Computed values

Formula; Space group; Theory; Remark; Result
Dy2 O13 Te5; P-1, no. 2; DFT-HSE06; 4f levels left out; "calculated least direct gap 4.27 eV; calculated band gap with spin-orbit coupling 4.15 eV; calculated least direct gap with spin-orbit coupling 4.23 eV"
Ir2 Pt3 Ti4; C2/m, no. 12; DFT-r2SCAN; -; "states at the Fermi level per eV per atom of its element (Ti 3d) 0.84; states at the Fermi level per eV per atom of its element (Ir 5d) 0.40; states at the Fermi level per eV per atom of its element (Pt 5d) 0.23"